CsCl-type CoSi (Pm-3m), (110) surface by DFT-r2SCAN => vacuum work function 4.9 eV; vs experiment: CoSi (P213): work function = 4.87 eV (polycrystal)
β-TaON (P21/c), (11-1) surface by DFT-r2SCAN => ionization potential (IP) 6.5 eV